First-principles data

With PBEsol, we obtain for TaAg3 (space group Fm-3m) a mean atomic volume of 16.7 Å3/atom.
Calculations on CrCdO6I (space group P-31m) with HSE06 yield a maximum local spin moment of 1.912 μ_B.
Calculations on 1T-Sc2CCl2 with LDA (remark: doubtful) yield a directionally averaged hole effective mass (harmonic mean) of 0.876 mₑ.
With rev-vdW-DF2, we obtain for Mo4S6TeSe (space group P1) a formation energy from the elements of -0.89 eV per atom.
Calculations on RuCo2GeSi2 (space group Amm2) (-1% uniaxial strain along [001]) with SevenNet-0 (machine-learned potential) yield an energy relative to the unstrained structure of 0.411 meV atom⁻¹ and a uniaxial stress (tension positive) of -1.093 GPa.
Calculations on C6H7N3OS (space group P2_1/c) (at a pressure of 1 GPa) with HSE06+D3 yield a calculated minimum direct band gap of 3.338 eV.
Calculations on W3S2Se4 (space group P3m1) (+1% uniaxial strain parallel to [11-20]) with HSE06+D3 yield an a of 3.227 Å, a lattice parameter c of 19.96 Å, a theoretical density of 8.547 g/cm3, an average nearest-neighbour interatomic distance of 2.471 Å, a smallest first-neighbour distance of tungsten of 2.406 Å and a first-shell W bond distance (max.) of 2.512 Å.
Calculations on CrPd2Ag (space group P4/mmm) (at a pressure of 4 GPa) with OFR2 yield a mean atomic volume of 14.6 Å3/atom.